First-principles data

Calculations on the (010) surface of ScAgF4 (P21/c) (7.8 Å film) with PBEsol yield an electron affinity of 4.1 eV.
Calculations on a (001)-oriented AlCsSe2 surface (C2/c) (film thickness 11.1 Å) with PBEsol yield an electron affinity of 2.7 eV.
Calculations on a 2D form of In2Sb4Se4Te5 with r²SCAN (remark: doubtful) yield an ionization energy of 5.3 eV.
With vdW-DF3-opt2, we obtain for a (110) slab of GaHfSc2 (≈9-Å-thick layer with the outermost Ga substituted by Al, indices in the ordered crystal's lattice basis) a density of states within about 0.2 eV of the Fermi level of 1.344 states/eV per atom.
Calculations on a neutral Ag-on-W antisite in W3Ag (Pm-3m) (32-atom cell) with r²SCAN yield a mean outward shift of the defect site's first shell of neighbours of 0.024 Å and a largest shift of a host atom of 0.059 Å.
With HSE06, we obtain for ordered Pb4MgTe0.5S2.5Se2 (Amm2) a computed band gap of 1.0 eV.
With r²SCAN, we obtain for a (0001)-oriented Rh3Ru4 surface (P6_3/m) (film thickness 8.5 Å) a mean distance to the nearest neighbour of 2.578 Å, a distance between the film's outermost nuclei of 6.397 Å and a shortest distance between two atoms of 2.553 Å.
Calculations on a neutral Ta vacancy defect (site 1 of 3) in W6NbTa5 (Immm) (24 atoms per supercell) with PBEsol yield a density of states within about 0.4 eV of the Fermi level of 0.809 states/eV per atom.
Calculations on ordered Zn0.25Cd0.75Se2 (R-3) with mBJ yield a computed band gap of 1.5 eV.
With HSE06, we obtain for Be incorporated on the Au sublattice (next to 10 Au and 2 Sn) in ζ′-SnAu5 (site fraction 1/20) a density of states within about 0.4 eV of the Fermi level of 0.229 states/eV per atom.
With r²SCAN, we obtain for a neutral O vacancy defect (site 1 of 4) in V3MgO4F4 (Pm) (24 atoms per supercell) a mean outward shift of the defect site's first shell of neighbours of 0.003 Å and a largest shift of a host atom of 0.111 Å.
Calculations on a substitutional Sb impurity in bcc elemental chromium (site fraction 1/32) with PBEsol yield a substitution energy of 1.2 eV.
Calculations on Ir substituting for Rh (14-fold site) in Rh3NiAl4 (P4/mmm) (1 in 12) with r2SCAN+rVV10 yield a density of states within about 0.4 eV of the Fermi level of 0.337 states/eV per atom.
With r2SCAN+D3(BJ), we obtain for a sheet of NbSe2IBr (P-1) (4 layers) a cleavage energy of 0.3 J/m².
With PBEsol, we obtain for the (001) surface of Ag6Al (I4/mmm) (13.5 Å film) a density of states within about 0.2 eV of the Fermi level of 0.230 states/eV per atom.
Calculations on a neutral Al interstitial in Ga3Al3PAs5 (P1) (24-atom cell, from the pure elements) with PET-OMat-S (machine-learned potential) yield a formation energy of 2.2 eV.
Calculations on a (100)-oriented ScBa2O4 surface (I4/mmm) (film thickness 6.2 Å) with WC yield a work function of 3.9 eV.
With HSE06, we obtain for Si incorporated on the Ge sublattice (site 2 of 2) in ordered Sn0.25Ge0.75Se2 (C2) (dopant: Si, 8.33%) a lattice constant a of 8.588 Å, a lattice constant b of 9.666 Å, a lattice constant c of 8.600 Å, a mean distance from the doped site to its 4 nearest neighbours of 2.280 Å and a change in volume per atom of -0.455 %.
Calculations on a (110)-oriented AgTiZr surface (P4/nmm) (film thickness 9.8 Å) with LDA yield a density of states within about 0.2 eV of the Fermi level of 1.261 states/eV per atom.
Calculations on a neutral Co-on-N antisite defect in CoNaK2N6O12 (Fm-3) (44 atoms per supercell) with r2SCAN+rVV10 yield a net spin moment of the cell of 2 μB and a largest spin moment on one atom of 1.460 μB.
Calculations on CuNb6P2 (P-62m) with PBEsol+DMFT yield a largest lasting moment of a d shell in the paramagnet of 0.133 μB, a largest instantaneous moment of a d shell of 1.740 μB and a mass enhancement of the quasiparticles of 1.111.
Calculations on a (100)-oriented Ga5NP4 surface (Imm2) (film thickness 5.6 Å) with PBEsol yield a surface energy of 0.9 J/m².
Calculations on a (110)-oriented Ni4Pt surface (I4/m) (film thickness 4.0 Å) with PBEsol+SOC yield a magnetic moment of 0.6 μB per atom.
With r²SCAN, we obtain for Zr10Ti2PdIn3 (P4mm) (middle pair) a lattice constant a of 4.422 Å, a lattice constant c of 17.30 Å and a shortest distance between the two Ti atoms of 4.118 Å.